{"formula": "Si(110), with one H on each top Si atom", "case": "etch step Cl2(g) → Cl (held as an anion, near the surface but with no covalent bond to it) + Cl (on the site's neighbour Si), with the surface's Si-Si parted, and Si-H formed (the first reaction of Cl2 near the Si-Si chain bond of (*Si)(*SiH)2SiH), 1.25 nm² cell", "xc": "transition-state theory on RPBE//r2SCAN+rVV10", "remark": "r2SCAN+rVV10 missed its lab check on barriers; a lower path may exist; another bond may react more easily; the path was followed in a higher electronic state", "log10 of the rate of crossing the barrier in s⁻¹ (from the gas at 1 Torr, per free site, 25 °C)": -10.6, "log10 of the rate of crossing the barrier in s⁻¹ (from the gas at 1 Torr, per free site, 250 °C)": -4.5, "log10 of the rate of crossing the barrier in s⁻¹ (from the gas at 1 Torr, per free site, 600 °C)": -1.2}
{"formula": "α-cristobalite SiO2(101) with 4.9 single silanols per nm²", "case": "reaction O-B(OMe)2* + H2O → O-B(OH)(OMe)* + MeOH (co-reactant's ligand exchange; following O-H* + B(OMe)3 → O-B(OMe)2* + MeOH; the grafted B is bonded to one O of the surface), 1.63 nm² cell", "xc": "transition-state theory on r2SCAN+rVV10", "remark": "this method missed its lab check on barriers; a higher saddle may lie on the way; the products lie above the transition state", "log10 of the rate of crossing the barrier in s⁻¹ (from the gas at 1 Torr, per free site, 100 °C)": 1.3, "log10 of the rate of crossing the barrier in s⁻¹ (from the gas at 1 Torr, per free site, 200 °C)": 1.1, "log10 of the rate of crossing the barrier in s⁻¹ (from the gas at 1 Torr, per free site, 300 °C)": 1.0, "log10 of the rate of crossing the barrier in s⁻¹ (from the gas at 1 Torr, per free site, 400 °C)": 1.0, "log10 of the rate constant of crossing the barrier in s⁻¹ (from the adsorbed state, 100 °C)": 2.8, "log10 of the rate constant of crossing the barrier in s⁻¹ (from the adsorbed state, 200 °C)": 4.6}